Computed values

At the DFT (r2SCAN) level, a-In-Mg-Sn-W-O (cation ratio In:Mg:Sn:W = 37:27:19:17) (remark: a learned potential made the glass) shows a total dielectric constant (electronic + ionic) of 15.9.
At the DFT (r2SCAN) level, a-Al$_{22.1}$La$_{7.9}$Y$_{7.5}$Hf$_{4.2}$O$_{46.1}$N$_{12.3}$ (remark: a learned potential made the glass) shows a total dielectric constant (electronic + ionic) of 15.1.
At the r²SCAN+rVV10 level, a-Si$_{18.2}$Al$_{15.7}$Ca$_{8.5}$O$_{36.3}$N$_{21.3}$ (remark: a learned potential made the glass) shows a material density of 2.900 g/cc, an elastic modulus (E) of 132 GPa, a cation coordination number (mean) of 4.54, a bond length averaged over all bonds of 1.947 angstrom and a formation energy per atom (E$_{form}$) of -2.42 eV/atom.
At the r²SCAN+D3 level, amorphous germanium-arsenic-selenium-sulfur (24 at.% Ge, 24 at.% As, 7.8 at.% Se and 44.2 at.% S) (remark: a learned potential made the glass) shows a formation energy per atom (ΔE$_{f}$) of -0.150 eV/atom.
According to r²SCAN with HSE06's shift, a-Si$_{30.3}$Al$_{11.2}$O$_{20.5}$N$_{38}$ (remark: a learned potential made the glass) has a theoretical Tauc optical gap of 5.15 eV and a refractive index (633 nm) of 1.874.
At the r²SCAN with HSE06's shift level, a-Hf$_{28.6}$Al$_{10.6}$O$_{36.5}$N$_{24.3}$ (remark: a learned potential made the glass) shows a theoretical Tauc optical gap of 3.64 eV and a refractive index (633 nm) of 2.283.
According to r²SCAN with HSE06's shift, amorphous germanium-arsenic-tellurium (32 at.% Ge, 11 at.% As and 57 at.% Te) (remark: a learned potential made the glass) has a refractive index (1550 nm) of 4.370.
At the r²SCAN+rVV10 level, a-In-Zn-Ga-Sn-O (cation ratio In:Zn:Ga:Sn = 38:31:24:7) (remark: a learned potential made the glass) shows a material density of 6.154 g/cc, an elastic modulus (E) of 108 GPa, a cation coordination number (mean) of 4.98, a bond length averaged over all bonds of 2.048 angstrom and a formation energy per atom (E$_{form}$) of -1.77 eV/atom.